{"compound": "orthorhombic BN", "space_group": "No. 42", "method": "r2SCAN+rVV10 and r2SCAN", "strongest infrared line [cm-1]": 1372, "strongest infrared line's intensity [km/mol]": 1177, "total infrared intensity [km/mol]": 2440, "highest polar longitudinal frequency [cm-1]": 1622, "expt.": "BN (cubic, F-43m): zone-centre LO phonon 1305 cm⁻¹ (zero-pressure intercept of linear pressure fit, Raman spectroscopy)"}
{"compound": "double perovskite Ca₂ScTaO₆", "method": "DFT (r2SCAN)", "strongest infrared line [cm-1]": 224, "strongest infrared line's intensity [km/mol]": 1462, "total infrared intensity [km/mol]": 12360, "highest polar longitudinal frequency [cm-1]": 746}
{"compound": "HfGeS3", "space_group": "Pnma", "method": "r2SCAN+rVV10 and r2SCAN", "strongest infrared line [cm-1]": 182, "strongest infrared line's intensity [km/mol]": 1030, "total infrared intensity [km/mol]": 2134, "highest polar longitudinal frequency [cm-1]": 346}
{"compound": "TeSe3O9", "space_group": "Cc", "method": "DFT (r2SCAN)", "strongest infrared line [cm-1]": 601, "strongest infrared line's intensity [km/mol]": 1521, "total infrared intensity [km/mol]": 10461, "highest polar longitudinal frequency [cm-1]": 960}
{"compound": "K2CuP2O7", "space_group": "P-421m", "method": "r2SCAN and HSE06", "strongest infrared line [cm-1]": 1027, "strongest infrared line's intensity [km/mol]": 2611, "total infrared intensity [km/mol]": 7623, "highest polar longitudinal frequency [cm-1]": 1244}
{"compound": "Li2SeO4·H2O", "space_group": "P21", "method": "DFT (r2SCAN)", "strongest infrared line [cm-1]": 3485, "strongest infrared line's intensity [km/mol]": 530, "total infrared intensity [km/mol]": 4789, "highest polar longitudinal frequency [cm-1]": 3654}
{"compound": "tetragonal Y₂Hf₂O₅S₂", "space_group": "No. 139", "method": "DFT (r2SCAN)", "strongest infrared line [cm-1]": 612, "strongest infrared line's intensity [km/mol]": 3289, "total infrared intensity [km/mol]": 11651, "highest polar longitudinal frequency [cm-1]": 957}
{"compound": "triclinic Cu₄Ga₃AlSe₈", "space_group": "No. 1", "method": "DFT (r2SCAN)", "strongest infrared line [cm-1]": 344, "strongest infrared line's intensity [km/mol]": 331, "total infrared intensity [km/mol]": 2785, "highest polar longitudinal frequency [cm-1]": 363}
{"compound": "triclinic C₁₆H₁₂Ag₂N₈", "space_group": "No. 2", "method": "r2SCAN+rVV10 and r2SCAN", "strongest infrared line [cm-1]": 2229, "strongest infrared line's intensity [km/mol]": 1614, "total infrared intensity [km/mol]": 4528, "highest polar longitudinal frequency [cm-1]": 3119}
{"compound": "rhombohedral MnAl₂TiO₆", "space_group": "No. 146", "method": "r2SCAN+U and HSE06", "strongest infrared line [cm-1]": 512, "strongest infrared line's intensity [km/mol]": 2087, "total infrared intensity [km/mol]": 9954, "highest polar longitudinal frequency [cm-1]": 806}
{"compound": "rhombohedral Sc₂VMoO₆", "space_group": "No. 146", "method": "r2SCAN+U and HSE06", "strongest infrared line [cm-1]": 439, "strongest infrared line's intensity [km/mol]": 3987, "total infrared intensity [km/mol]": 10501, "highest polar longitudinal frequency [cm-1]": 705}
{"compound": "rhombohedral β-CuSCN", "method": "DFT (r2SCAN)", "strongest infrared line [cm-1]": 2198, "strongest infrared line's intensity [km/mol]": 341, "total infrared intensity [km/mol]": 419, "highest polar longitudinal frequency [cm-1]": 2207}
{"compound": "rhombohedral Ba₂HfP₂N₆", "space_group": "No. 166", "method": "DFT (r2SCAN)", "strongest infrared line [cm-1]": 1090, "strongest infrared line's intensity [km/mol]": 9659, "total infrared intensity [km/mol]": 15912, "highest polar longitudinal frequency [cm-1]": 1206}
{"compound": "tetragonal Hf₃SiO₈", "space_group": "No. 121", "method": "DFT (r2SCAN)", "strongest infrared line [cm-1]": 605, "strongest infrared line's intensity [km/mol]": 4004, "total infrared intensity [km/mol]": 11991, "highest polar longitudinal frequency [cm-1]": 929}
{"compound": "rhombohedral AgTaO₃", "space_group": "No. 161", "method": "DFT (r2SCAN)", "strongest infrared line [cm-1]": 133, "strongest infrared line's intensity [km/mol]": 2012, "total infrared intensity [km/mol]": 9691, "highest polar longitudinal frequency [cm-1]": 770}
{"compound": "arsenopyrite (FeAsS)", "method": "DFT (r2SCAN)", "strongest infrared line [cm-1]": 374, "strongest infrared line's intensity [km/mol]": 592, "total infrared intensity [km/mol]": 2561, "highest polar longitudinal frequency [cm-1]": 484}